Calculated properties

| crystal | symmetry | case | functional | remark | result |
|---|---|---|---|---|---|
| the transition state of the gas-phase reaction Ru(C2H5)Cp(CO)2 + Si(OH)(OSiH3)3 → RuCp(OH)(CO)2 + Si(OSiH3)3(CH2CH3) | - | singlet path; second reactant: a molecular model of a lone silanol; surface modeled: silica | ωB97X-D3(BJ) | - | breaking Ru–C bond length 3.06 Å; MBO(Ru–C) for the breaking bond 0.11; breaking Si–O bond length 1.73 Å; MBO(Si–O) for the breaking bond 0.99; Ru···O separation in the nascent bond 2.68 Å; Mayer bond order of the developing ruthenium–oxygen bond 0.16 |
| Si adatom on the Y-terminated YSi(010) surface (CrB structure) | - | unreconstructed, termination with the lowest surface energy | RPBE | not checked against measurements; this ideal face wouldn't be stable in equilibrium | effective formation energy for the stoichiometric composition of the bulk at 300 °C, relative to that bulk -0.41 eV |
| 4H-SiC | P6_3mc, no. 186 | F_i-F_i, 4H polytype, charge -1, spin 1/2, about Cs symmetry, nucleus: Si with 4 C at 1.85 to 1.89 Å, 4.41 Å from the atom with the most spin | DD-PBE0 on HSE06 geometries | this charge is never the stable one; the isotropic part lacks core polarization | Si-29 contact hyperfine constant -7.95 MHz; anisotropic HF interaction constant b for ²⁹Si (defined by A∥ = a + 2b) -1.16 MHz |
| Al-Sc compound Al3Sc | Pm-3m, no. 221 | O diffusing interstitially, at the top of the highest barrier on the 3D diffusion pathway, 3 Al and 2 Sc neighboring O | r²SCAN | - | nearest O–Al separation 1.82 Å; nearest O–Sc separation 2.19 Å; d(O–nearest ideal Al site) 1.63 Å; O hop length 1.03 Å |
| potassium graphite (KC8) | - | relaxed using the r2SCAN functional, a the shortest axis and c the longest | PBEsol + Boltzmann transport with a constant mean free path | the same calculation in r2SCAN missed its lab check; a component's sign depends on the scattering that is assumed; so anisotropic that a polycrystal's value can lie far from the mean | ordinary low-field Hall coefficient RH for B ∥ a at 295 K (negative for electrons) -13.5 ×10⁻¹⁰ m³/C; normal Hall coefficient at 295 K (low field along b, negative for n-type conduction) -4.03 ×10⁻¹⁰ m³/C; ordinary part of the weak-field Hall coefficient at 295 K for H//c (RH < 0 if electron-like) 0.273 ×10⁻¹⁰ m³/C; ordinary RH at 295 K (low-field limit, directional average, negative if electron-like) -5.75 ×10⁻¹⁰ m³/C |
| HCl precursor or reactant on an unpassivated cubic TaN (100) surface, distorted | - | coverage 0.65 per nm², reacted: split into Cl (on Ta) and H (on Ta), 1 Cl-H bond opened | rev-vdW-DF2 | the same calculation in r2SCAN+rVV10 missed its lab check; the thin slab distorts; the surface is metastable, as it has a lower form | adsorption energy of the reacted state relative to the gas-phase molecule (negative if exothermic) -2.52 eV |
| bare (0001) face of ruthenium | - | reaction CoCp(CO)2 → C7H4CoO2* + H* (by C-H scission; CoCp(CO)2 = dicarbonyl(cyclopentadienyl)cobalt) at a full inhibitor layer of bis(dimethylamino)dimethylsilane (bound by SiMe2(NMe2)2 → SiC6H17N2* + ½ H2; 1.9 per nm²), supercell area of 1.57 nm² | rev-vdW-DF2//r²SCAN+rVV10 | not checked against measurements; an unconfirmed saddle; the inhibitors move aside, over an unknown barrier | energy of the transition state with respect to the separated reactants 0.86 eV; activation barrier relative to the adsorbed state 1.31 eV; shift of the transition-state energy by the inhibitor, inhibited less uninhibited surface, each at its best site 3.58 eV |
| ferroelectric LiNbO3 | - | Mo_Nb defect | G0W0 from r²SCAN + r²SCAN relaxation energies | less sure for a partly filled d or f shell; a charge may not be stable; the host's gap is unsure; not converged with the cell's size; not checked against measurements | (1+/0) donor level above the valence band 3.76 eV |
| C | Fd-3m, no. 227 | V_C-V_C, charge 0, spin 1, about C2 symmetry, nucleus: C with 4 C at 1.54 to 1.55 Å, 4.44 Å from the atom with the most spin, mean of 2 alike | PBEsol on HSE06 geometries | the ground state is unsure; may be spin-contaminated | isotropic ¹³C hyperfine coupling constant 6.66 MHz; ¹³C anisotropic hyperfine parameter b (A∥ = a + 2b) 0.91 MHz; net spin within the atom's Voronoi cell 0.015 electrons |
| thermal ALD of Ir on Ir(111) from Ir(C2H4)2Cp, then chd | - | doses: 10 Pa for 2 s then 100 Pa for 10 s, with 5 s purges, chd: 1,3-cyclohexadiene | a mean-field microkinetic model on optB88-vdW//rev-vdW-DF2 (worse than guessing on published processes) | this model missed its lab check; the model has no sink for the precursor's carbon, so any that stays limits growth; no growth of Ir, with solid C favoured; that may be false, as this functional puts deposition too far uphill | net number of Ir atoms deposited per unit area per cycle at 100 °C 0.00 atoms/nm²; net number of Ir atoms deposited per unit area per cycle at 300 °C 0.00 atoms/nm²; net number of Ir atoms deposited per unit area per cycle at 400 °C 0.00 atoms/nm² |
| fragmentation of surface-bound Mo(NH2)I3 into surface-bound MoI3 and NH2 on the (001) face of beta-Mo2N terminated by molybdenum and nitrogen | - | - | rev-vdW-DF2 | the program warned about an electronic state; further bonds break past the saddle | dTS(Mo-N), breaking bond 2.65 Å; ν‡ (magnitude of the imaginary frequency, fixed slab) 149 cm-1; net Bader charge of the adsorbate at the transition state -1.18 e; E_ZPE(TS) − E_ZPE(IS) -0.05 eV |
| B2 PdCu | - | structure optimized with r2SCAN | LAK + Boltzmann transport with a constant mean free path | the same calculation in r2SCAN missed its lab check; the mean Hall coefficient's sign depends on the scattering that is assumed | ordinary low-field Hall coefficient RH at 295 K (negative for electrons) 0.641 ×10⁻¹⁰ m³/C |
| cyclic CH2CH2CH2CH2CH2CH2 adsorbed on the Co(0001) surface | - | - | rev-vdW-DF2 | this method missed its lab check | ΔE_ads (negative for stable adsorption) -0.58 eV; formation energy referenced to gas-phase CH4 and H2 3.23 eV |
| Si0.5Ge0.5(100) (2×1) reconstruction with one H on each atom of the dimers | - | etch step (*Si)2(*SiH)GeH + H(g) → (*Si)2GeH2 + *SiH• (H• breaking the Ge-Si dimer bond, from the Ge side), four-coordinate germanium site, initial bond distances 1.54 Å to hydrogen and 2.40, 2.41 and 2.44 Å to silicon, 1.22 nm² cell | r²SCAN+rVV10 | one random arrangement of the alloy | d_Ge-H (new bond, product) 1.54 Å |
| wurtzite GaN doped with 25% Sc on the cation sites | - | (0001) film, +1% epitaxial strain, one Ga36Sc12N48 SQS supercell | GGA-PBEsol | the same calculation in HSE06 missed its lab check | calculated electronic band gap (counting any defect levels) 2.23 eV |
| single F-for-Si substitution in the terminating Ni/Si plane of NiSi(111) | - | unit cell with b < a < c, F leaves the site during geometry optimization | rev-vdW-DF2 | metastable, as the impurity lies lower away from the site | F height above the topmost atoms of the clean surface 0.70 Å; Δr(F) relative to the lattice site 2.28 Å; d_min(F–Si) 1.69 Å; QTAIM charge of F -0.86 e; maximum relaxation distance of any host atom 0.58 Å |
| OH-terminated amorphous SiO2 (4.1 OH nm⁻²) | - | reaction O-H* + Ru(chd)(CO)3 → O-Ru(CO)3(chd·H)* (Ru(chd)(CO)3 = tricarbonyl(1,3-cyclohexadiene)ruthenium) at a full inhibitor layer of trimethoxy(propyl)silane (bound by Si(nPr)(OMe)3 + H* → SiC5H13O2* + CH4O; 2.8 per nm²), 1.45 nm² surface unit cell, gas-phase pressure of 10 Pa | transition-state theory on rev-vdW-DF2//r²SCAN+rVV10 | not checked against measurements; from a constrained structure, not a true saddle; one patch of a glass that a learned potential made; the final products' energy is unknown; the slab has a lower form; with estimated vibrations | base-10 logarithm of the per-site net rate in s⁻¹ at 150 °C, assuming no competing reactions -67.6; base-10 logarithm of the per-site net rate in s⁻¹ at 250 °C, assuming no competing reactions -55.1; base-10 logarithm of the per-site net rate in s⁻¹ at 350 °C, assuming no competing reactions -46.5 |
| In-Ga-Zn oxide (amorphous, 3:2:1 metal atomic ratio) | - | O atom (bonded to 2 In and 1 Zn; 3.80 Å from the defect) at an O vacancy holding two H (charge +2; as one H on metal and a hydroxyl; the missing O was bonded to 2 In and 1 Zn; nearest metals In at 1.9 Å, Zn at 2.3 Å, In at 2.6 Å, Ga at 2.9 Å and Ga at 3.3 Å) | HSE06 on r²SCAN geometries | such values missed their lab check; a learned potential made the glass | ¹⁷O QCC (C_Q) 6.49 MHz |
| Si(111), with one H on each top Si atom | - | ordered monolayer of the alkene C10H20 (Si-H* + R-CH=CH2 → Si-CH2CH2R*, R = octyl), 3.13 molecules per nm², 2 per cell | optB88-vdW on rev-vdW-DF2 geometries | not checked against measurements | grafting energy per molecule from the vapour onto the ungrafted surface (favourable when negative) -2.17 eV |
| monoclinic HfO2(010) sandwiched between W(110) electrodes with 5.6 additional O atoms/nm² | - | interstitial N (1.7 Å into the monoclinic HfO2(010) from the electrode's outer plane; nearest its centre are N at 0.0 Å, W at 2.0 Å and Hf at 2.1 Å) in a stack | PBEsol on r²SCAN geometries | atoms' shifts narrowly missed their lab check; one small model of the interface; atoms move off their sites | change in initial-state W 4f binding energy caused by the defect at one atom 2.0 Å from its centre 0.32 eV; change in initial-state Hf 4f binding energy caused by the defect at one atom 2.1 Å from its centre -0.12 eV; change in initial-state W 4f binding energy caused by the defect at one atom 2.1 Å from its centre -0.02 eV; change in initial-state Hf 4f binding energy caused by the defect at one atom 2.3 Å from its centre -0.34 eV; initial-state ΔBE(O 1s) due to the defect (single atom, lower ΔBE of 2 site types 2.6 Å from defect center) -0.21 eV; defect-induced ΔEB(O 1s) (initial state, one atom 2.6 Å from the defect center, higher of 2 distinct values there) -0.05 eV |
| reaction CH3C(O)OOH + Ge(OH)(GeH3)(SiH3)2 → CH3COOH + Ge(OH)(GeH3)(SiH3)(OSiH3) in aqueous solution | - | in pure water, 1 M undissociated molecules, continuum solvation only | r²SCAN-D4/SMD//B3LYP-D4 | checked against only a few measurements | ΔG of reaction (25 °C) -427.4 kJ/mol |
| an isolated pair of neutral Se and Hg atoms | - | lowest electronic state found, positive if the Hg end is positive | scalar-relativistic r²SCAN | - | μ(R = 0.35 Å) -3.82 D; μ(R = 0.4 Å) -4.06 D; μ(R = 0.45 Å) -1.31 D; μ(R = 0.5 Å) 2.85 D; μ(R = 0.6 Å) 2.47 D; μ(R = 0.7 Å) 1.15 D |
| gas-phase reaction CuCp(C2H4) → CuCp + C2H4 | - | - | PBE0-D3(BJ) | - | d_reactant(Cu-C), leaving ligand 1.980 Å; total Wiberg-Mayer bond index to the leaving ligand 0.81; QTAIM charge of the leaving ligand in the reactant -0.07 e; non-ZPE-corrected dissociation energy to fragments in their unrelaxed geometries 212 kJ/mol |
| the gas-phase dissociation SiH2(SH) → SiH(SH) + H | - | - | r²SCAN-D4//ωB97X-D3(BJ) | not checked against measurements | dissociation energy at 0 K 2.47 eV |